Simulation summary

Co6W7 [R-3m, no. 166], under biaxial strain of -2.4% in the (10-10) plane | HSE | theoretical band gap 0.00 eV
C6H4BrPO2 [P1], at 2 GPa | DD-r2SCANH | theoretical band gap 4.54 eV
Ge2S3H2 [R-3, no. 148] | HSE06+D3 | theoretical band gap 3.69 eV
Nb3B2 [P4/mbm] | r²SCAN | theoretical band gap 0.00 eV [measured: band gap = 0 eV (metallic, no gap)]
GaScRbF7 [Amm2, no. 38] | HSE | theoretical band gap 7.29 eV
Al4CuZnO8 [F-43m, no. 216] | AM05 | theoretical band gap 0.00 eV
SrZrSb [I4/mmm], +2.4% biaxial strain in the (001) plane | TM | theoretical band gap 0.00 eV
AuCuO2 [R-3m], on the lattice of YCuO2 | AM05+U | theoretical band gap 0.00 eV
Ag5Zr [P4/mmm, no. 123] | HSE | theoretical band gap 0.00 eV
InRu3Ta8 [P4/mmm, no. 123] | GGA-PBEsol | theoretical band gap 0.00 eV
Cu3AuAg2Zn8 [Pm] | DFT-LDA | theoretical band gap 0.00 eV
SnWS4 [Pmmn, no. 59] | r2SCAN+D3(BJ) | theoretical band gap 0.00 eV
Sn2ZrSe6 [P-31c, no. 163], at the lattice parameters of ZrSn2S6 | r2SCAN+D3(BJ) | theoretical band gap 0.27 eV
W2MoSi5C8 [R3m] | BEEF-vdW | theoretical band gap 0.00 eV
Ni2Pd2Hf3P4 [Pm, no. 6] | HSE | theoretical band gap 0.00 eV
Hg3Zn2CdSe3Te3 [Cm] | HSE12s | theoretical band gap 0.52 eV
GaNaTe2 [P-4m2, no. 115] | PBE0 | theoretical band gap 1.79 eV
Sr2Ca2SiGe [Imma], +3% biaxial strain in the (001) plane, other dimensions held | GLLB-SC | theoretical band gap 1.56 eV
C13H12N2O2 [P-1], at 1 GPa | DSH | theoretical band gap 5.14 eV
Ga2Sr2Se5 [Ima2, no. 46] | GW (G0W0 from r2SCAN) | theoretical band gap 1.08 eV
Ga2Zn3Se6 [R3, no. 146], under biaxial strain of +1% in the (10-10) plane | GGA-PBEsol | theoretical band gap 1.13 eV
PbZnCu2Te4 [Aem2, no. 39] | GGA-PBEsol | theoretical band gap 0.00 eV
SnAuSb [P213, no. 198], under biaxial strain of +1% in the (001) plane | r²SCAN | theoretical band gap 0.00 eV
ZnPd3 [Cmmm, no. 65] | GGA-PBEsol | theoretical band gap 0.00 eV
C14H4S12 [P21, no. 4] | GW (G0W0 from r2SCAN) | theoretical band gap 3.00 eV
Sn4CuAuPd2 [P-3m1, no. 164] | rev-vdW-DF2 | theoretical band gap 0.00 eV
HgZnCuBSe4 [I-4, no. 82] | HSE | theoretical band gap 1.32 eV
Lu2ZnSi [P4/mmm] | rVV10+U | theoretical band gap 0.00 eV
ZrIn2Cl6 [P-3m1, no. 164] | DD-RSH-CAM | theoretical band gap 4.19 eV
W2Si3Ge [Amm2], +2.4% uniaxial strain along [100], other dimensions held | GGA-PBEsol | theoretical band gap 0.00 eV
Zr6SiAs2 [P-62m, no. 189] | WC | theoretical band gap 0.00 eV
In2Au4SbBi [Cmme, no. 67] | GGA-PBEsol | theoretical band gap 0.00 eV